First-principles data

When the Cu–Cu solute pair (both atoms on Al lattice sites) in Al (aluminum) in Fm-3m (108-site supercell, 2.89 Å apart, on lattice sites 2.82 Å apart, sharing 4 host neighbours) is calculated with r²SCAN, the change in the relaxation volume on pairing is 0.4 Å³, the largest displacement of a host atom is 0.10 Å, the Bader charge of Cu is -0.83 e, the shortest Cu-Al distance is 2.75 Å and the displacement of Cu off the lattice site is 0.04 Å.
When substitutional Au on the Ga site in β-gallium oxide in C2/m (octahedral Ga site, charge +2, no free-carrier scattering, 1e20 defects/cm³, 300 K, relaxation-time approximation) is calculated with PBEsol (partly with r²SCAN force constants) + T-matrix and Boltzmann transport (remark: the same calculation in r2SCAN missed its lab check on dopants that give free carriers; the defect's scattering is probably a little low), the phonon frequency (below which 50% of the heat is carried) is 2.1 THz and the phonon mean free path (below which 50% of the heat is carried) is 71 nm.
We ran ωB97M-V/C-PCM//B3LYP-D4 on Si–O scission (cluster: Si(CH3)(OH)2-OSiH3, model for: low-k OSG, etchant: aq. NH2O⁻) (3 further explicit waters, etchant at 1 mol/L, associative path) (remark: this method missed its lab check) and found that its Gibbs energy barrier at 25 °C (largest rise from the reactants or any minimum reached first) is 58.0 kJ/mol and its log10 of the Eyring rate per bond in s⁻¹ (25 °C, 1 mol/L of etchant) is 2.6.
When the reaction Al(N(CH3)2)3* + ScCp2Cl* → Al(N(CH3)2)3Cl* + ScCp2* on Al/Sc-terminated Al3Sc(111) is calculated with rev-vdW-DF2 (remark: this method missed its lab check), the activation barrier from the separately adsorbed reactants is 1.24 eV.
We ran r²SCAN on an O atom (bonded to 3 Ga; 3.36 Å from the defect) at an O vacancy (charge 0; the missing O was bonded to 3 Ga; nearest metals Ga at 1.4 Å, Ga at 1.5 Å, Ga at 2.3 Å, Ga at 2.7 Å and Ga at 3.4 Å) in amorphous oxide of In and Ga in the atomic ratio 1:5 (remark: not checked against measurements; a learned potential made the glass; includes a lasting rearrangement of the glass; with the core hole its sign may differ) and found that its initial-state O 1s binding-energy shift (relative to its element's mean in the defect-free film) is -0.03 eV and its initial-state O 1s binding-energy shift (relative to the same atom without the defect) is -0.12 eV.
We ran r²SCAN on an N dangling bond (backed by two Al and one Ga) with O in place of the N near the interface of SiO2 on the polar faces of Al0.25Ga0.75N (1.0 Å into the Al0.25Ga0.75N from interface 2, the N face, (000-1), of Al0.25Ga0.75N against SiO2) (remark: one site in one model; shallow levels aren't counted) and found that its stable charge across the gap of Al0.25Ga0.75N is 0.00 e.
When Mn on In's site in bixbyite In2O3 in Ia-3 (charge 0, spin 2, on the In site with 6 O at a mean 2.19 Å, about C2 symmetry, nucleus: In with 6 O at 2.13 to 2.28 Å, 3.77 Å from the atom with the most spin, mean of 2 alike) is calculated with r²SCAN on HSE06 geometries, the quadrupole coupling eQVzz/h of ¹¹⁵In is 167 MHz and the net spin on the atom (in its Voronoi cell) is 0.003 electrons.
We ran HSE06 + Boltzmann transport with a constant mean free path on Ru9Zn7Sb8 in Fm-3m (r2SCAN structure) (remark: the same calculation in r2SCAN missed its lab check; the mean Hall coefficient's sign depends on the scattering that is assumed) and found that its ordinary weak-field Hall coefficient at 295 K (negative if electron-like) is -2.80 ×10⁻¹⁰ m³/C.
We ran PBEsol on HSE06 geometries on an O vacancy with added 2 H (charge +4; 2.0 Å into the amorphous In3GaZn2O8 from the interface; nearest its centre are H at 1.1 Å, O at 1.1 Å and H at 1.3 Å) in a stack of amorphous Al2O3 on amorphous In3GaZn2O8 (remark: atoms' shifts narrowly missed their lab check; one small model of the interface; includes a wider rearrangement of the stack; the passivant doesn't stay bonded at the defect) and found that its initial-state In 3d binding-energy shift caused by the defect (one atom 2.9 Å from the defect's centre) is 1.46 eV, its initial-state O 1s binding-energy shift caused by the defect (one atom 3.1 Å from the defect's centre) is 0.45 eV, its initial-state In 3d binding-energy shift caused by the defect (one atom 3.2 Å from the defect's centre) is 0.75 eV, its initial-state In 3d binding-energy shift caused by the defect (one atom 3.3 Å from the defect's centre) is 0.79 eV, its initial-state O 1s binding-energy shift caused by the defect (one atom 3.5 Å from the defect's centre, the lower in value of 2 sorts there) is 0.72 eV and its initial-state O 1s binding-energy shift caused by the defect (one atom 3.5 Å from the defect's centre, the higher in value of 2 sorts there) is 1.27 eV.
When gaseous CH2FCN (name: fluoroacetonitrile) is calculated with PBE0-D3(BJ)//ωB97X-D3(BJ) (remark: not checked against measurements), the adiabatic electron affinity (the anion is much stretched) is 0.15 eV and the anion vertical detachment energy (the anion is much stretched) is 2.98 eV.
We ran PBE0-D3(BJ)//ωB97X-D3(BJ) on gaseous Rh(CO)(NH3) (name: ammine(carbonyl)rhodium) (remark: not checked against measurements; a ground state's spin is unsure) and found that its adiabatic ionization energy is 6.83 eV.
We ran r²SCAN + harmonic transition-state theory on an O vacancy near the interface of SiO2 on Si(001) (0.0 Å into the Si from interface 1, total charge 0, reaction: Si-Si + H2O → Si-OH + H-Si) (remark: one path at one site in one model; may include a change elsewhere in the stack; an end point may not be fully relaxed; only H's modes are counted, with one too many at the saddle; no tunnelling; not checked against measurements) and found that its kinetic isotope effect on the forward rate, hydrogen over deuterium (at 125 °C) is 2.4, its kinetic isotope effect on the forward rate, hydrogen over deuterium (at 400 °C) is 1.6, its kinetic isotope effect on the reverse rate, hydrogen over deuterium (at 125 °C) is 1.1 and its kinetic isotope effect on the reverse rate, hydrogen over deuterium (at 400 °C) is 1.0.